[PBEsol] ReO3-type tungsten(VI) oxide, under biaxial strain of +1% in the (001) plane (remark: doubtful): lowest Γ-point phonon frequency excluding acoustic modes (imaginary reported as negative) = -341.1 cm^-1
[Stillinger-Weber (force field)] Cd3Hg3Se2Te4 (space group P3m1): lowest Γ-point phonon frequency excluding acoustic modes (imaginary reported as negative) = 22.73 cm^-1
[GFN1-xTB (tight binding)] germanium (Ge), two-dimensional crystal: lowest Γ-point phonon frequency excluding acoustic modes (imaginary reported as negative) = -85.67 cm^-1
[PBE+D3(BJ)] CdI2-type tin diselenide, uniaxial strain ε = -1.5% along [0001]: lowest Γ-point phonon frequency excluding acoustic modes (imaginary reported as negative) = 126.6 cm^-1
[PBE+D4] ordered Mg0.5Zn0.5Se (space group R3m) (remark: doubtful): lowest Γ-point phonon frequency excluding acoustic modes (imaginary reported as negative) = 40.66 cm^-1
[PBE] CuPt-ordered Ga2PAs (space group R3m), +3% uniaxial strain along [0001]: lowest Γ-point phonon frequency excluding acoustic modes (imaginary reported as negative) = 71.34 cm^-1
[GFN1-xTB (tight binding)] ε-Ti2N (space group P42/mnm), +1.5% uniaxial strain along [100]: lowest Γ-point phonon frequency excluding acoustic modes (imaginary reported as negative) = 144.4 cm^-1
[PBE] C15 HfW2 (space group Fd-3m): lowest Γ-point phonon frequency excluding acoustic modes (imaginary reported as negative) = 128.0 cm^-1